DFT results

| crystal | space group | case | functional | remark | result |
|---|---|---|---|---|---|
| sapphire (Al2O3) | - | vacancy-Zn pair (V_{O}–Zn_{Al}), charge 0, spin 1/2, about C1 symmetry, nucleus: O with 4 Al at 1.87 to 1.98 Å, 3.9 Å from the atom with the most spin | r2SCAN on HSE06 geometries | - | ¹⁷O quadrupole coupling constant 2.54 MHz; integrated spin magnetization in the atom's Voronoi volume 0.038 electrons |
| baddeleyite-type HfO2 | - | interstitial Ag atom, charge 0, spin 1/2, about C1 symmetry, nucleus: O with 3 Hf at 2.15 to 2.16 Å and 1 Ag at 2.18 Å, 2.18 Å from the atom with the most spin | DD-PBE0 on HSE06 geometries | this charge is never the stable one; the sign means little, as η is near 1 | ¹⁷O quadrupole coupling constant 1.56 MHz |
| alpha-quartz SiO2 | P3221 | As on Si's site next to Zr on Si's site, charge 0, spin 1/2, about C1 symmetry, nucleus: O with 1 As at 1.72 Å and 1 Zr at 1.98 Å, 1.72 Å from the atom with the most spin | r2SCAN on HSE06 geometries | this charge is never the stable one | ¹⁷O quadrupole coupling constant -6.20 MHz; integrated spin magnetization in the atom's Voronoi volume 0.025 electrons |
| HfSiO4 | I41/amd | P on Si's site next to a vacancy of O, charge 0, spin 1/2, about Cs symmetry, nucleus: O with 1 Si at 1.63 Å and 2 Hf at 2.13 to 2.26 Å, 5.68 Å from the atom with the most spin | r2SCAN on HSE06 geometries | this charge is never the stable one | ¹⁷O quadrupole coupling constant -2.84 MHz; integrated spin magnetization in the atom's Voronoi volume 0.010 electrons |
| beta-Ga2O3 | - | In-Fe pair (In_{Ga}–Fe_{Ga}), charge +1, spin 2, on the Ga site with 6 O at a mean 2.00 Å and the Ga site with 6 O at a mean 2.00 Å, about C1 symmetry, nucleus: O with 1 Fe at 1.82 Å, 1 Ga at 1.89 Å and 1 In at 2.17 Å, 1.82 Å from the atom with the most spin | r2SCAN on HSE06 geometries | the ground state is unsure | ¹⁷O quadrupole coupling constant -5.18 MHz; integrated spin magnetization in the atom's Voronoi volume 0.079 electrons |
| zircon-type ZrSiO4 | - | H-P pair (H_{i}–P_{Si}), charge -1, spin 1/2, about C1 symmetry, nucleus: O with 1 Si at 1.61 Å and 2 Zr at 2.20 to 2.22 Å, 2.22 Å from the atom with the most spin | DD-PBE0 on HSE06 geometries | this charge is never the stable one; the sign means little, as η is near 1 | ¹⁷O quadrupole coupling constant 2.69 MHz |
| monoclinic ZrO2 | P2_1/c, No. 14 | vacancy-Sc pair (V_{O}–Sc_{Zr}), charge +2, spin 1/2, on the O site with 3 Zr at a mean 2.09 Å, about C1 symmetry, nucleus: O with 1 Sc at 2.17 Å and 2 Zr at 2.22 to 2.36 Å, with the most spin | r2SCAN on HSE06 geometries | - | ¹⁷O quadrupole coupling constant -11.6 MHz; integrated spin magnetization in the atom's Voronoi volume 0.695 electrons |
| rutile TiO2 | - | Mn at the Ti position, charge +1, spin 2, about C1 symmetry, nucleus: O with 1 Mn at 1.89 Å and 2 Ti at 1.92 to 2.05 Å, 1.89 Å from the atom with the most spin, mean of 4 alike | r2SCAN on HSE06 geometries | a lower, rearranged state exists | ¹⁷O quadrupole coupling constant -3.34 MHz; integrated spin magnetization in the atom's Voronoi volume 0.075 electrons |
| hafnium zirconium oxide (HfZrO4) | Pc, No. 7 | Y-Sc pair (Y_{Zr}–Sc_{Hf}), polar orthorhombic phase, Hf and Zr in alternate (001) planes, charge -1, spin 1/2, about C1 symmetry, nucleus: O with 1 Hf at 2.04 Å, 1 Sc at 2.16 Å and 1 Zr at 2.16 Å, 2.73 Å from the atom with the most spin | PBEsol on HSE06 geometries | this charge is never the stable one; the sign means little, as η is near 1 | ¹⁷O quadrupole coupling constant 0.92 MHz |
| C-type Y2O3 | - | Si at the Y position, charge +2, spin 1/2, on the Y site with 6 O at a mean 2.28 Å, about C1 symmetry, nucleus: O with 1 Si at 1.68 Å and 3 Y at 2.48 to 2.78 Å, 2.75 Å from the atom with the most spin | r2SCAN on HSE06 geometries | - | ¹⁷O quadrupole coupling constant -3.53 MHz; integrated spin magnetization in the atom's Voronoi volume 0.072 electrons |
| hexagonal La2O3 | P-3m1 | Hf on La's site next to N on O's site, charge +1, spin 1/2, on the O site with 6 La at a mean 2.73 Å, about C1 symmetry, nucleus: O with 1 Hf at 2.12 Å and 3 La at 2.47 to 2.58 Å, 2.63 Å from the atom with the most spin | r2SCAN on HSE06 geometries | this charge is never the stable one | ¹⁷O quadrupole coupling constant -1.16 MHz; integrated spin magnetization in the atom's Voronoi volume 0.083 electrons |
| indium gallium zinc oxide (InGaZnO4) | P2/m, No. 10 | W at the In position, Ga and Zn ordered in rows, charge +2, spin 1/2, on the In site with 6 O at a mean 2.19 Å, about Ci symmetry, nucleus: O with 1 W at 2.01 Å, 1 Zn at 2.06 Å and 2 In at 2.22 to 2.24 Å, 2.01 Å from the atom with the most spin, mean of 2 alike | r2SCAN on HSE06 geometries | sensitive to the k-mesh | ¹⁷O quadrupole coupling constant -0.82 MHz; integrated spin magnetization in the atom's Voronoi volume 0.041 electrons |
| rutile GeO2 | P42/mnm | Os on Ge's site, charge +1, spin 3/2, about D2h symmetry, nucleus: O with 2 Ge at 1.90 to 1.95 Å and 1 Os at 1.93 Å, 1.93 Å from the atom with the most spin, mean of 4 alike | r2SCAN on HSE06 geometries | the ground state is unsure | ¹⁷O quadrupole coupling constant 6.41 MHz; integrated spin magnetization in the atom's Voronoi volume 0.153 electrons |
| c-In2O3 | - | Tc at the In position, charge +2, spin 1, on the In site with 6 O at a mean 2.19 Å, about C2 symmetry, nucleus: O with 1 Tc at 1.92 Å and 3 In at 2.31 to 2.36 Å, 1.92 Å from the atom with the most spin, mean of 2 alike | r2SCAN on HSE06 geometries | - | ¹⁷O quadrupole coupling constant 3.10 MHz; integrated spin magnetization in the atom's Voronoi volume 0.092 electrons |
| zincite (ZnO) | - | Bi at the Zn position, charge +2, spin 1/2, about C3v symmetry, nucleus: O with 3 Zn at 2.06 to 2.07 Å and 1 Bi at 2.11 Å, 3.38 Å from the atom with the most spin | r2SCAN on HSE06 geometries | - | ¹⁷O quadrupole coupling constant -3.78 MHz; integrated spin magnetization in the atom's Voronoi volume 0.147 electrons |
| magnesium oxide (MgO) | Fm-3m, No. 225 | H-F pair (H_{i}–F_{O}), charge +1, spin 1/2, about C3v symmetry, nucleus: O with 1 H at 1.92 Å and 6 Mg at 2.08 to 2.16 Å, 1.92 Å from the atom with the most spin, mean of 3 alike | r2SCAN on HSE06 geometries | this charge is never the stable one | ¹⁷O quadrupole coupling constant -1.06 MHz; integrated spin magnetization in the atom's Voronoi volume 0.134 electrons |